formula	space group	functional	lowest optical phonon at the zone centre (negative if imaginary) [cm⁻¹]
Co2Pd2Fe	I4mm	GGA-PBEsol	98.42